Crystal & Space group & System & Functional & Calculated smallest direct gap [eV] \\
\hline
(110)-oriented BeSiSb$_{2}$ surface & No. 122 & 12.3 Å thick layer & hybrid DFT (HSE06) & 1.278 \\